[r2SCAN meta-GGA] GeS₃Sc₆ (P2₁/m): B_0 = 85 GPa
[r2SCAN meta-GGA] Cu₃N₅Sr₆ (P4₂mc): B_0 = 67 GPa
[r2SCAN+rVV10] ordered W₀.₂₅Mo₀.₇₅Se₂ (P6̄m2): B_0 = 51 GPa
[r2SCAN meta-GGA] KMo₃Se₃ (P6₃/m): B_0 = 35 GPa
[r2SCAN meta-GGA] Hg₂Sr₃ (P4/mbm): B_0 = 26 GPa
[r2SCAN meta-GGA] ZrPdCuAl (P-6m2): B_0 = 147 GPa
[r2SCAN meta-GGA] AgIrPd₂Sc₄ (R3̄m): B_0 = 121 GPa
[r2SCAN meta-GGA] Au₄Ca₂Ga₃In (P4̄m2): B_0 = 81 GPa